First-principles data

formula	symmetry	case	functional	calculated band-gap energy [eV]
BaCaZr2O6	Imm2	-	DFT (PBEsol)	3.69
ordered GaSe₀.₂₅S₀.₇₅	P3m1, trigonal	biaxially strained by +1.5% in the (0001) plane, cell otherwise fixed	HSE06@PBE	1.90